First-principles data

| Crystal | Symmetry | System | Functional | Remark | Result |
|---|---|---|---|---|---|
| tetragonal LaPtPdAl2 intermetallic | P4/nmm, tetragonal | (100) face, 8.7 Å thick film | HSE12s | - | work function 3.82 eV |
| monoclinic Cd3Al2GaAs3Se3 | Cm, monoclinic | - | HSE06 hybrid DFT | - | ΔHf -0.64 eV/atom |
| tetragonal CuCo2Te4 (copper cobalt telluride) | I41/amd, tetragonal | neutral Cu_{i} center, supercell size: 28 atoms | HSE06 hybrid DFT | - | average DOS within approximately ±0.4 eV of the Fermi level 0.212 states/eV per atom |
| tetragonal Zr3Pd2Zn intermetallic | P4mm, tetragonal | - | r2SCAN meta-GGA | - | lattice constant a 3.289 Å; c 10.25 Å |
| BeCu2SnTe4 | I-4 | Zn substituting for Cu (site 1 of 2), 1 in 8 | HSE06 hybrid DFT | - | calculated E_gap (HOMO-LUMO) 0.000 eV |
| Cu3Au-type TiPt3 | - | Lu_{Ti} center, 1 in every 8 substituted | DFT (PBEsol) | doubtful | average DOS within approximately ±0.4 eV of the Fermi level 0.538 states/eV per atom |
| NbMo4 intermetallic | - | film, in (010) orientation,, ≈9-Å-thick layer, film plane {110} in the underlying cubic frame | SG4 | - | average DOS within approximately ±0.2 eV of the Fermi level 0.856 states/eV per atom |
| orthorhombic MgHN(110) slab | Ama2, orthorhombic | 8.8 Å thick film | mBEEF | - | surface formation energy 1.01 J m-2 |
| tetragonal W4Mo intermetallic | I4/m, tetragonal | (100) face, 3.5 Å thick film | HSE06 hybrid DFT | doubtful: it includes the strain energy of another functional's geometry | surface formation energy 3.77 J m-2 |
| orthorhombic MgSe2 (magnesium selenide) | Pnnm, orthorhombic | neutral V_{Mg} center, 24-atom simulation cell, Se-rich chemical potentials | PET-OMat-S (machine-learned potential) | - | formation energy E_f 1.56 eV |
| hexagonal U3FePt2Ga3 intermetallic | P-6, hexagonal | - | PET-OMat-S (machine-learned potential) | - | cell volume per atom 18.4 Å³ per atom |
| monoclinic In6NP3As2 | Pm, monoclinic | Ge_{In} center (site 2 of 6), 1 in every 12 substituted | optB88-vdW | doubtful: it includes the strain energy of another functional's geometry | ΔE_sub 0.35 eV |
| Na5InS4 | P21/m | (100) surface, 13.4 Å film | HSE06 hybrid DFT | - | surface formation energy 0.40 J m-2 |
| TaNbCo | Fmmm | - | SOGGA | doubtful: it includes the strain energy of another functional's geometry | ΔHf -0.22 eV/atom |
| Ti2Pd3Ag | P4/mmm | - | HSE06 hybrid DFT | doubtful: it includes the strain energy of another functional's geometry | ΔHf -0.47 eV/atom |
| Pt4In intermetallic | - | film, in (100) orientation,, film thickness ~9 Å, {310}-oriented with respect to the parent cubic axes, Pd in place of the outermost Pt | r2SCAN meta-GGA | - | work function 4.69 eV |